Q: What does r²SCAN on HSE06 geometries give for Co_Mg in magnesium oxide (charge +2, spin 1/2, about D3d symmetry, nucleus: Mg with 6 O at 2.07 to 2.13 Å, 2.99 Å from the atom with the most spin, mean of 12 alike) (remark: the sign means little, as η is near 1)?
A: The quadrupole coupling eQVzz/h of ²⁵Mg is 1.86 MHz.